Simulation summary

Q: What does LAK on r²SCAN geometries give for an O atom (bonded to 2 Ga and 1 Zn; 2.82 Å from the defect) at interstitial H (charge -1; as H on metal; nearest metals Ga at 1.6 Å, Zn at 1.8 Å, Ga at 3.0 Å, Ga at 3.1 Å and Ga at 3.2 Å) in gallium zinc oxide (amorphous, 2 Ga per 1 Zn) (remark: such values missed their lab check; a learned potential made the glass; usually not the lowest form at this charge; includes a lasting rearrangement of the glass)?
A: The ¹⁷O quadrupole coupling constant (C_Q) is 5.17 MHz.

Q: What does r²SCAN give for an O atom (bonded to 3 In; to 4 In without the defect; 3.94 Å from the defect) at two interstitial H from a split H2 (charge 0; as one H on metal and a hydroxyl; the metals nearest to either H are In at 1.9 Å, In at 2.1 Å, In at 2.6 Å, In at 2.6 Å and In at 3.1 Å) in amorphous In2O3 (remark: such values missed their lab check; a learned potential made the glass; includes a lasting rearrangement of the glass)?
A: The ¹⁷O quadrupole coupling constant (C_Q) is 5.11 MHz and the η (EFG) is 0.59.

Q: What does HSE06 on r²SCAN geometries give for an O atom (neighbours Ga at 2.07 Å (which has 4 O), In at 2.16 Å (4 O), In at 2.18 Å (5 O), Zn at 2.18 Å (5 O); 2.15 Å from the defect) at an O vacancy (charge 0; the missing O was bonded to 2 In and 1 Ga; nearest metals In at 1.6 Å, Ga at 1.7 Å, In at 2.4 Å, Zn at 3.3 Å and In at 3.6 Å) in amorphous In-Ga-Zn oxide (In:Ga:Zn = 5:1:6) (remark: such values missed their lab check; a learned potential made the glass; it may ionize in a larger cell)?
A: The ¹⁷O quadrupole coupling constant (C_Q) is -2.50 MHz and the η (EFG) is 0.79.

Q: What does r²SCAN give for an O atom (bonded to 3 In and 1 Zn; 3.87 Å from the defect) at interstitial H (charge -1; as H on metal; nearest metals In at 1.8 Å, In at 3.1 Å, In at 3.4 Å, In at 3.5 Å and In at 3.5 Å) in amorphous indium gallium zinc oxide with an atomic ratio of In:Ga:Zn = 4:1:1 (remark: such values missed their lab check; a learned potential made the glass; usually not the lowest form at this charge; the sign means little, as η is near 1)?
A: The ¹⁷O quadrupole coupling constant (C_Q) is -1.80 MHz and the η (EFG) is 0.91.

Task: estimate the HSE06 on r²SCAN geometries result for an O atom (bonded to 1 In and 3 Zn at 1.93 to 2.08 Å) in amorphous In-Ga-Zn oxide (In:Ga:Zn = 3:2:1) (defect-free, quenched sample 3) (remark: such values missed their lab check; a learned potential made the glass; the sign means little, as η is near 1).
Answer: ¹⁷O quadrupole coupling constant (C_Q) -2.58 MHz

Q: What does HSE06 on r²SCAN geometries give for an O atom (bonded to 1 Ga and 2 Zn at 1.81 to 1.98 Å) in amorphous Ga-Zn oxide (Ga:Zn = 1:1) (defect-free, quenched sample 4) (remark: such values missed their lab check; a learned potential made the glass)?
A: The ¹⁷O quadrupole coupling constant (C_Q) is 5.38 MHz.

Q: What does r²SCAN give for an O atom (bonded to 2 In and 2 Zn; 3.91 Å from the defect) at interstitial H (charge -1; as a hydroxyl; nearest metals Zn at 2.4 Å, Zn at 2.5 Å, Zn at 2.7 Å, Zn at 2.8 Å and In at 2.8 Å) in indium zinc oxide (amorphous, 1 In per 5 Zn) (remark: such values missed their lab check; a learned potential made the glass; it may ionize in a larger cell; metals trap two of the electrons, and in HSE06 such forms are almost never as stable as charge +1; includes a lasting rearrangement of the glass)?
A: The ¹⁷O quadrupole coupling constant (C_Q) is 2.23 MHz and the η (EFG) is 0.40.

Task: estimate the LAK on r²SCAN geometries result for an O atom (bonded to 4 Zn; 3.05 Å from the defect) at an O vacancy holding two H (charge +2; as one H on metal and a hydroxyl; the missing O was bonded to 4 Zn; nearest metals Zn at 1.9 Å, Zn at 1.9 Å, Zn at 2.3 Å, Zn at 2.9 Å and Zn at 3.1 Å) in gallium zinc oxide (amorphous, 1 Ga per 5 Zn) (remark: such values missed their lab check; a learned potential made the glass).
Answer: ¹⁷O quadrupole coupling constant (C_Q) 1.90 MHz

Task: estimate the HSE06 on r²SCAN geometries result for an O atom (bonded to 3 Ga at 1.82 to 1.92 Å) (the higher in coupling of 2 such) in amorphous Ga-Zn oxide (Ga:Zn = 5:1) (defect-free, quenched sample 4) (remark: such values missed their lab check; a learned potential made the glass).
Answer: ¹⁷O quadrupole coupling constant (C_Q) 5.90 MHz

Q: What does HSE06 on r²SCAN geometries give for an O atom (bonded to 3 Ga; 3.00 Å from the defect) at an O vacancy holding one H (charge -1; as H on metal; the missing O was bonded to 1 In and 2 Ga; nearest metals Ga at 1.8 Å, In at 2.1 Å, Ga at 2.1 Å, Ga at 3.4 Å and Ga at 3.6 Å) in indium gallium oxide (amorphous, 1 In per 5 Ga) (remark: such values missed their lab check; a learned potential made the glass; metals trap two of the electrons, and in HSE06 such forms are almost never as stable as charge +1)?
A: The ¹⁷O quadrupole coupling constant (C_Q) is 4.64 MHz.

Q: What does r²SCAN give for an O atom (bonded to 1 In, 1 Ga and 1 Zn at 1.94 to 2.15 Å) in amorphous In-Ga-Zn oxide (In:Ga:Zn = 2:3:1) (defect-free, quenched sample 5) (remark: such values missed their lab check; a learned potential made the glass)?
A: The ¹⁷O quadrupole coupling constant (C_Q) is 4.06 MHz and the η (EFG) is 0.61.

Task: estimate the HSE06 on r²SCAN geometries result for an O atom (bonded to 2 In and 1 Zn at 1.90 to 2.08 Å) in amorphous In-Ga-Zn oxide (In:Ga:Zn = 2:1:2) (defect-free, quenched sample 5) (remark: such values missed their lab check; a learned potential made the glass).
Answer: ¹⁷O quadrupole coupling constant (C_Q) 4.53 MHz